crystal  symmetry  case  theory  remark  atomic spin population (Voronoi partitioning) [electrons]
monoclinic HfO₂  -  N_O-Sc_Hf associate, charge +1, spin 1/2, on the O site with 3 Hf at a mean 2.08 Å, about C1 symmetry, nucleus: Hf with 7 O at 2.03 to 2.25 Å, 3.09 Å from the atom with the most spin  r2SCAN on HSE06 geometries  -  0.011
3C-SiC  F-43m  B on C's site next to P on Si's site, 3C polytype, charge +1, spin 1/2, about Cs symmetry, nucleus: Si with 3 C at 1.89 Å and 1 B at 1.95 Å, 1.95 Å from the atom with the most spin  PBEsol on HSE06 geometries  probably depends on the cell's size  0.004